the aqueous oxidation of the Si-Si bond of SiF2-Si on an edge of a ten-atom cage cut from silicon and capped with H, as on a (100) face (a cluster model of silicon) by H2O2, 3 further explicit waters, etchant at 1 mol/L, multistep oxidation by LC-ωPBE-D3(BJ)/SMD//B3LYP-D4 (remark: this method missed its lab check) → Gibbs energy barrier at 25 °C (largest rise from the reactants or any minimum reached first) 74.7 kJ/mol, log10 of the Eyring rate per bond in s⁻¹ (25 °C, 1 mol/L of etchant) -0.3
Si-Ge bond breaking by H2O in the water-solvated SiH2(OH)-Ge(GeH3)3 cluster model of SiGe, model with 3 extra explicit waters, reacting directly in pure water without forming an adduct by PBE0-D3(BJ)/SMD//B3LYP-D4 (remark: this method missed its lab check; ωB97M-V's barriers for Ge and SiGe are far above those from measured etch rates) → Gibbs energy barrier at 25 °C (largest rise from the reactants or any minimum reached first) 65.9 kJ/mol, log10 of the Eyring rate per bond in s⁻¹ (25 °C, in pure water) 1.3
the aqueous cleavage of the Si-Sb bond of SiH2(OH)-SbH2 (a cluster model of antimony-doped silicon) by HF2⁻, 3 further explicit waters, etchant at 1 mol/L, associative path by PBE0-D3(BJ)/SMD//B3LYP-D4 (remark: this method missed its lab check; the vibrations don't confirm a saddle) → Gibbs energy barrier at 25 °C (largest rise from the reactants or any minimum reached first) 50.3 kJ/mol, log10 of the Eyring rate per bond in s⁻¹ (25 °C, 1 mol/L of etchant) 4.0
cleavage of the Si-N bond in Si(NH2)3-NHSiH3 (Si3N4 cluster model) by aqueous HF in the presence of HCl, 1 M pre-complexed etchant, +3 explicit H2O, associative route, alternative to the lowest route found by LC-ωPBE-D3(BJ)/SMD//B3LYP-D4 (remark: this method missed its lab check; ωB97M-V's Si-N barriers are far below those from measured etch rates) → Gibbs energy barrier at 25 °C (largest rise from the reactants or any minimum reached first) 57.9 kJ/mol
breaking of the Si-O bond in a cluster model of SiO2, Si(OSiH3)F2-OSiH3, on reaction with HF in the aqueous phase, 4 additional explicit water molecules, 1 M etchant, associative pathway, not the lowest path found by LC-ωPBE-D3(BJ)/SMD//B3LYP-D4 (remark: this method missed its lab check) → Gibbs energy barrier at 25 °C (largest rise from the reactants or any minimum reached first) 54.0 kJ/mol
Y(OH)2(H2O)-OSi(OH)3 + HF2⁻ reaction in water (Y–O bond breaking, Y silicate cluster model), pathway with the entering group first bound to the metal, at 1 M etchant with 3 more explicit waters by LC-ωPBE-D3(BJ)/SMD//B3LYP-D4 (remark: this method missed its lab check; the metal has fewer neighbors than in many solids, so may react far more easily than its film; the metal may hold too few waters; ωB97M-V's barriers on metals are below measured ones; forms with a further bridge, which can be much lower, were left out) → Gibbs energy barrier at 25 °C (largest rise from the reactants or any minimum reached first) 41.4 kJ/mol, log10 of the Eyring rate per bond in s⁻¹ (25 °C, 1 mol/L of etchant) 5.5
aqueous scission of the scandium–nitrogen bond in Sc(OH)2(H2O)-NHSc(OH)2(H2O) (a molecular model for ScN) by HF in the presence of H3O⁺, 3 additional explicit water molecules, 1 M preassociated etchant, incoming ligand binds to the metal first by ωB97M-V/C-PCM//B3LYP-D4 (remark: this method missed its lab check; rough, as its top isn't a saddle; the metal has fewer neighbors than in many solids, so may react far more easily than its film; the metal may hold too few waters; ωB97M-V's barriers on metals are below measured ones; forms with a further bridge, which can be much lower, were left out) → Gibbs energy barrier at 25 °C (largest rise from the reactants or any minimum reached first) 79.6 kJ/mol, log10 of the Eyring rate per bond in s⁻¹ (25 °C, 1 mol/L of preassociated etchant) -1.2
Ga-N bond breaking by H2O in the water-solvated Ga(OH)2(H2O)-NHGa(OH)2(H2O) cluster model of GaN, hydrolysis in pure water, 3 additional explicit water molecules by LC-ωPBE-D3(BJ)/SMD//B3LYP-D4 (remark: this method missed its lab check; the metal has fewer neighbors than in many solids, so may react far more easily than its film; the metal may hold too few waters; ωB97M-V's barriers on metals are below measured ones; forms with a further bridge, which can be much lower, were left out) → Gibbs energy barrier at 25 °C (largest rise from the reactants or any minimum reached first) 68.6 kJ/mol, log10 of the Eyring rate per bond in s⁻¹ (25 °C, in pure water) 0.8